freestanding (-111)-oriented monoclinic ZrO2 (P21/c) thin film with a thickness of 6 cation layers, with 2 H2O taken up on each face, doped with 2 Y for Zr and 1 O vacancy per 44 Å² cell, dopants in the outermost cation layer; r²SCAN+rVV10 (remark: not checked against measurements); mean effective coordination number of Y: 6.0; mean bond length of Y: 2.274 Å; mean Bader charge of Y: 2.24 e; shortest distance from Y to Y: 3.61 Å; shortest distance from Y to O vacancy: 3.80 Å; mean change in the bond vectors far from the dopants: 0.01 Å